Simulation summary

Experimentally, InP (F-43m) has a formation enthalpy of -88.7 kJ/mol, or -0.46 eV/atom (298 K). When indium monophosphide (InP) is calculated with r²SCAN+rVV10, the formation energy is -0.4 eV per atom. We ran r2SCAN on BaBi2O4 (C2/m) and found that its formation energy is -1.8 eV per atom.